Calculated properties

Compound & Space group & Functional & Result & experiment \\
\hline
Sr3CoN3 & P63/m & r²SCAN & E$_{form}$ -0.70 eV/atom & - \\
AlVFe$_{2}$ & Fm-3m & r²SCAN & bulk modulus B$_{0}$ 239 GPa & - \\
InSe & I4/mmm & HSE & calculated minimum direct band gap 1.38 eV; calculated band-gap energy (incl. SOC) 0.08 eV & InSe (layered): smallest direct gap = 1.42 eV (optical); InSe (phase not stated): band gap = 1.32 eV (0 K) \\
ZnBeSi$_{2}$As$_{4}$ & I-4 & r²SCAN & largest principal value of the r2SCAN BTE lattice thermal conductivity tensor at 300 K 40.42 W m-1 K-1 & - \\